Computed values

4H-SiC (P63mc) with Ti on 6.25% of the C sites (3.0×10²¹ cm⁻³), periodic array of neutral dopants, site beside 4 Si (quasi-cubic), at the undoped r2SCAN lattice, site symmetry m, no spin-orbit coupling / TASK on r2SCAN geometries (remark: not checked against measurements; the structure may be peculiar to so small a cell) / calculated mean energy of the lowest Ti d level in the gap (above the valence band edge) 0.920 eV / calculated bottom of the lowest Ti d level in the gap (above the valence band edge) 0.52 eV / calculated top of the lowest Ti d level in the gap (above the valence band edge) 1.23 eV / filling of the lowest Ti d level in the gap 100 % / share on Ti of the lowest Ti d level in the gap 37 %